* W2NbZrN4 [Pmm2], ε_biax = -1.5% in the (001) plane, all other strains zero: r²SCAN mean nearest-neighbor separation 2.159 Å, minimum first-shell coordination distance d_min of N 2.122 Å, maximum first-shell N–neighbour separation r_max 2.260 Å
* hexagonal BN, biaxially strained by +3% in the (0001) plane: rev-vdW-DF2 unit-cell edge length a 2.585 Å, unit-cell edge length c 6.578 Å, mass per unit volume 2.165 g/cc, mean nearest-neighbor separation 1.493 Å, minimum first-shell coordination distance d_min of N 1.493 Å, maximum first-shell N–neighbour separation r_max 1.493 Å [experiment: unstrained BN (hexagonal (layered), P63/mmc): a = 2.504, c = 6.661 Å; unstrained BN (hexagonal, P63/mmc): density = 2.3 g/cm³]